Calculated properties

HSE06 on r²SCAN geometries gives a Zn atom (neighbours O at 1.86, 1.98, 2.05 and 2.12 Å; nearest metal Ga at 2.50 Å; 2.67 Å from the defect) at an O vacancy (charge +2; the missing O was bonded to 1 Ga and 2 Zn; nearest metals Zn at 2.0 Å, Zn at 2.7 Å, Ga at 2.7 Å, Zn at 2.8 Å and Zn at 3.0 Å) in amorphous Ga-Zn oxide (Ga:Zn = 1:5) (remark: such values missed their lab check; a learned potential made the glass; includes a lasting rearrangement of the glass) a quadrupole coupling C_Q of ⁶⁷Zn of -33.6 MHz and a field-gradient asymmetry η of 0.36.

r2SCAN gives a Zn atom (bonded to 4 O; 3.42 Å from the defect) at interstitial H (charge -1; as a hydroxyl; nearest metals Zn at 2.3 Å, In at 2.5 Å, In at 2.7 Å, In at 2.8 Å and In at 2.9 Å) in non-crystalline In-Zn oxide of metal composition In:Zn = 2:1 (remark: such values missed their lab check; a learned potential made the glass; it may ionize in a larger cell; metals trap two of the electrons, and in HSE06 such forms are almost never as stable as charge +1) a quadrupole coupling C_Q of ⁶⁷Zn of 24.8 MHz and a field-gradient asymmetry η of 0.59.